Simulation summary

According to r2SCAN, a neutral Zn-on-Ti antisite in Ti2ZnAl3 (P63/mmc) (36-atom supercell) has an average DOS within approximately ±0.4 eV of the Fermi level of 0.558 states/eV per atom.
At the LDA level, Au substituting for Pt in BaCaPtAl (R3m) (14.3% Au-doped) shows an average DOS within approximately ±0.4 eV of the Fermi level of 0.918 states/eV per atom.